W at the Au position in beta-Ti3Au (6.25% W) was studied in HSE, where its density of states within about 0.4 eV of the Fermi energy equals 0.688 states/eV per atom.
Within GGA-PBEsol, Zn at the Si position in NiSi (space group Pmmn) (1 in 16) is found to have a density of states within about 0.4 eV of the Fermi energy of 0.234 states/eV per atom.
Lu at the Sc position in ScNi2Al2 (space group P4/nmm) (1 in 8) was studied in HSE, where its density of states within about 0.4 eV of the Fermi energy equals 0.470 states/eV per atom.
body-centered cubic Mo was studied in r²SCAN, where its density of states within about 0.4 eV of the Fermi energy equals 0.635 states/eV per atom.
Zn at the Ga position in Sr5Ga2Bi (space group Fmmm) (1 in 8) was studied in HSE (remark: doubtful: the average over energy may be far from the value at the Fermi level itself, and can even change the other way), where its density of states within about 0.4 eV of the Fermi energy equals 0.660 states/eV per atom.
Within GGA-PBEsol, a neutral vacancy on the Sb sublattice in Hg2Sb2O7 pyrochlore (44-atom cell) is found to have a density of states within about 0.4 eV of the Fermi energy of 0.412 states/eV per atom.
Within GGA-PBEsol, a neutral H interstitial in TiIrAl3 (space group Pm-3m) (30-atom cell) is found to have a density of states within about 0.4 eV of the Fermi energy of 0.823 states/eV per atom, a spin polarization near the Fermi level of 26.19 %, a net magnetic moment of the simulation cell (spin only) of 4.082 μB and a maximum site-projected spin moment of 0.412 μB.
A neutral Si vacancy in CoAl6Si2 (space group P31m) (27-atom cell) was studied in r²SCAN+rVV10, where its density of states within about 0.4 eV of the Fermi energy equals 0.308 states/eV per atom.
Within r²SCAN+SOC, a neutral Se interstitial in Nb3MoS7Se (space group R3m) (36-atom cell) is found to have a density of states within about 0.4 eV of the Fermi energy of 0.542 states/eV per atom.
RuPtAl4 (space group R-3m) was studied in LDA, where its density of states within about 0.4 eV of the Fermi energy equals 0.450 states/eV per atom.
A neutral C vacancy (site 1 of 4) in SnSi5C4Ge2 (space group Pmm2) (48-atom cell) was studied in GFN1-xTB (tight binding), where its density of states within about 0.4 eV of the Fermi energy equals 0.074 states/eV per atom.
Ca at the Ba position in BaIrGe (space group P2_13) (1 in 8) was studied in HSE, where its density of states within about 0.4 eV of the Fermi energy equals 0.417 states/eV per atom.
Within HSE, a neutral vacancy on the Ge sublattice (site 1 of 2) in GeSiC3 (space group Cm) (50-atom cell) is found to have a density of states within about 0.4 eV of the Fermi energy of 0.078 states/eV per atom.
Within r²SCAN+SOC, Zr2TeSe (space group Amm2) is found to have a density of states within about 0.4 eV of the Fermi energy of 0.436 states/eV per atom and an alloy formation enthalpy from the P63/mmc parent compounds ZrTe and ZrSe of 38.78 meV atom⁻¹.
Within HSE, Hg at the Al position in Rh3Al (space group I4/mmm) (1 in 8) is found to have a density of states within about 0.4 eV of the Fermi energy of 0.456 states/eV per atom.
Fe substituting for Co (next to 4 Co, 4 Ru and 4 Ta) in Ta2Ru3Co3 (space group P-4m2) (1 in 12) was studied in r²SCAN, where its density of states within about 0.4 eV of the Fermi energy equals 0.836 states/eV per atom, its spin polarization near the Fermi level equals -39.26 %, its net magnetic moment of the simulation cell (spin only) equals 19.42 μB and its maximum site-projected spin moment equals 2.701 μB.